Calculations on In2AlN3 [I-4m2] with HSE06@PBE yield a computed smallest valence-to-conduction band gap at the same k-point of 1.475 eV.